{"formula": "GaAl3P4", "sg": "P-43m, cubic", "case": "Fe substitutional on Ga, ordered phase of the alloy", "xc": "r²SCAN", "nearest-neighbour distance dNN of Fe (neighbour: P), charge 0 [Å]": 2.35, "Fe dopant offset from the lattice site at q = 0 [Å]": 0.00, "nearest-neighbour distance dNN of Fe (neighbour: P), charge -1 [Å]": 2.35, "Fe dopant offset from the lattice site at q = -1 [Å]": 0.00}